First-principles data

We ran PBEsol ΔSCF on r2SCAN geometries on a Hf atom (bonded to 5 O at 1.97 to 2.28 Å and 1 N at 2.28 Å; 2.3 Å into the monoclinic HfO2(010) from the electrode's outer plane) in a stack of TiN(001)/HfO₂(010)/TiN(001) heterostructure with HfO₂ in the monoclinic phase (remark: atoms' shifts narrowly missed their lab check; one small model of the interface; the stack has a lower, rebuilt form; a final state screened by an electron from the metal, up to 1 eV under the poorly screened one; the oxide's binding energies are probably too high) and found that its Hf 4f binding-energy shift from gaseous HfF₄ (Fermi-level reference for the solid, vacuum-level reference for the gas) is -8.81 eV.
We ran HSE06 ΔSCF on the mean line of the regular Hf atoms inside the orthorhombic Hf0.5Zr0.5O2 in a stack of orthorhombic Hf0.5Zr0.5O2(100) on amorphous Al2O3 (remark: one small model of the interface; the alloy is an ordered stand-in) and found that its difference of the Hf 4f binding energy from that of gaseous HfF4 (the solid's counted from the valence band maximum of orthorhombic Hf0.5Zr0.5O2, and the gas's from the vacuum level) is -11.64 eV.
We ran PBEsol ΔSCF on r2SCAN geometries on a Hf atom (bonded to 6 O at 2.02 to 2.19 Å and 1 Mo at 3.65 Å; 2.0 Å from the defect's centre; 3.1 Å into the monoclinic HfO2(010) from the electrode's outer plane) at an O vacancy (1.9 Å into the monoclinic HfO2(010) from the electrode's outer plane) in a stack of monoclinic HfO2(010) between Mo(110) electrodes with 5.6 more O per nm² (remark: atoms' shifts narrowly missed their lab check; one small model of the interface; a final state screened by an electron from the metal, up to 1 eV under the poorly screened one; the oxide's binding energies are probably too high) and found that its Hf 4f binding-energy shift from gaseous HfF₄ (Fermi-level reference for the solid, vacuum-level reference for the gas) is -8.85 eV.
When a Hf atom (bonded to 6 O at 1.98 to 2.38 Å; 3.1 Å into the monoclinic HfO2(001) from the electrode's outer plane) in a stack of monoclinic HfO₂(001) sandwiched between Ti₃AlC(001) electrodes is calculated with LAK ΔSCF on r2SCAN geometries (remark: atoms' shifts narrowly missed their lab check; one small model of the interface; the stack's own moments are left out; a final state screened by an electron from the metal, up to 1 eV under the poorly screened one; the oxide's binding energies are probably too high), the Hf 4f binding-energy shift from gaseous HfF₄ (Fermi-level reference for the solid, vacuum-level reference for the gas) is -8.22 eV.
When a Hf atom (bonded to 5 O at 2.06 to 2.45 Å and 1 C at 2.20 Å; 2.3 Å into the monoclinic HfO2(001) from the electrode's outer plane) in a stack of monoclinic HfO₂(001) sandwiched between TaC(001) electrodes is calculated with LAK ΔSCF on r2SCAN geometries (remark: atoms' shifts narrowly missed their lab check; one small model of the interface; a final state screened by an electron from the metal, up to 1 eV under the poorly screened one; the oxide's binding energies are probably too high), the Hf 4f binding-energy shift from gaseous HfF₄ (Fermi-level reference for the solid, vacuum-level reference for the gas) is -8.72 eV.
We ran HSE06 ΔSCF on the mean line of the regular Hf atoms inside the amorphous HfO2 in a stack of HfO2 on Ge(001) (remark: one small model of the interface) and found that its difference of the Hf 4f binding energy from that of gaseous HfF4 (the solid's counted from the valence band maximum of Ge, and the gas's from the vacuum level) is -9.73 eV.
We ran LAK ΔSCF on r2SCAN geometries on a Hf atom (bonded to 5 O at 2.05 to 2.15 Å and 1 F at 2.17 Å; bonded to the added F; 3.0 Å into the orthorhombic Hf0.5Zr0.5O2 from the electrode's outer plane that the polarization points towards) at F on O's site (2.0 Å into the orthorhombic Hf0.5Zr0.5O2 from the electrode's outer plane that the polarization points towards) in a stack of TiN(111)/orthorhombic Hf₀.₅Zr₀.₅O₂/TiN(111) stack with 5.6 additional O atoms per nm² (remark: atoms' shifts narrowly missed their lab check; one small model of the interface; the oxide has a head-to-head domain wall; a final state screened by an electron from the metal, up to 1 eV under the poorly screened one; the oxide's binding energies are probably too high) and found that its Hf 4f binding-energy shift from gaseous HfF₄ (Fermi-level reference for the solid, vacuum-level reference for the gas) is -8.67 eV.
We ran r2SCAN ΔSCF on a Hf atom (bonded to 6 O at 2.04 to 2.25 Å; 3.1 Å into the amorphous HfO2 from the electrode's outer plane) in a stack of pair of W(110) electrodes separated by amorphous HfO₂ (remark: atoms' shifts narrowly missed their lab check; one small model of the interface; the stack has a lower, rebuilt form; the oxide's binding energies are probably too high) and found that its Hf 4f binding-energy shift from gaseous HfF₄ (Fermi-level reference for the solid, vacuum-level reference for the gas) is -8.71 eV.
We ran PBEsol ΔSCF on r2SCAN geometries on a Hf atom (bonded to 7 O at 2.05 to 2.22 Å; 5.3 Å into the monoclinic HfO2(010) from the electrode's outer plane) in a stack of monoclinic HfO2(010) between Pt(111) electrodes (remark: atoms' shifts narrowly missed their lab check; one small model of the interface; the oxide's binding energies are probably too high) and found that its Hf 4f binding-energy shift from gaseous HfF₄ (Fermi-level reference for the solid, vacuum-level reference for the gas) is -9.02 eV.
We ran PBEsol ΔSCF on r2SCAN geometries on a Hf atom (bonded to 5 O at 2.02 to 2.11 Å and 1 Ru at 2.82 Å; 2.7 Å into the amorphous HfO2 from the electrode's outer plane) in a stack of pair of Ru(0001) electrodes separated by amorphous HfO₂ (remark: atoms' shifts narrowly missed their lab check; one small model of the interface; the stack has a lower, rebuilt form; the oxide's binding energies are probably too high) and found that its Hf 4f binding-energy shift from gaseous HfF₄ (Fermi-level reference for the solid, vacuum-level reference for the gas) is -9.35 eV.
When a Hf atom (bonded to 5 O at 2.00 to 2.28 Å and 1 N at 2.12 Å; bonded to the added N; 2.9 Å into the amorphous HfO2 from the electrode's outer plane) at interstitial N (2.1 Å into the amorphous HfO2 from the electrode's outer plane) in a stack of MIM capacitor with TiN(001) electrodes, amorphous HfO₂ and amorphous SiO₂ dielectrics and 1.7 added O per nm² is calculated with r2SCAN ΔSCF (remark: atoms' shifts narrowly missed their lab check; one small model of the interface; includes a wider rearrangement of the stack; the oxide's binding energies are probably too high), the Hf 4f binding-energy shift from gaseous HfF₄ (Fermi-level reference for the solid, vacuum-level reference for the gas) is -8.61 eV.
We ran r2SCAN ΔSCF on HSE06+D3(BJ) geometries on the mean line of the regular Hf atoms inside the amorphous HfO2 in a stack of amorphous HfO₂ film on a monolayer of MoS₂ (remark: one small model of the interface) and found that its difference of the Hf 4f binding energy from that of gaseous HfF4 (the solid's counted from the valence band maximum of monolayer MoS2, and the gas's from the vacuum level) is -10.34 eV.
We ran r2SCAN ΔSCF on a Hf atom (bonded to 4 O at 1.96 to 2.29 Å and 1 Ta at 3.16 Å; 3.0 Å into the monoclinic HfO2(001) from the electrode's outer plane) in a stack of monoclinic HfO2(001) between TaN(001) electrodes (remark: atoms' shifts narrowly missed their lab check; one small model of the interface; the stack has a lower, rebuilt form; a final state screened by an electron from the metal, up to 1 eV under the poorly screened one; the oxide's binding energies are probably too high) and found that its Hf 4f binding-energy shift from gaseous HfF₄ (Fermi-level reference for the solid, vacuum-level reference for the gas) is -8.60 eV.
When the mean line of the regular Hf atoms inside the amorphous HfO2 in a stack of HfO2 on GaAs(110) is calculated with PBEsol ΔSCF on HSE06 geometries (remark: one small model of the interface), the Hf 4f ΔBE, solid (vs. GaAs VBM) minus HfF₄ gas (vs. vacuum level) is -8.03 eV.
When the mean line of the regular Hf atoms inside the amorphous HfO2 in a stack of HfO₂ on InGaZn₄O₇ (both amorphous) is calculated with r2SCAN ΔSCF on HSE06 geometries (remark: one small model of the interface), the Hf 4f binding-energy shift from gaseous HfF₄, with the solid referenced to the VBM of amorphous InGaZn₄O₇ and the gas to the vacuum level is -10.72 eV.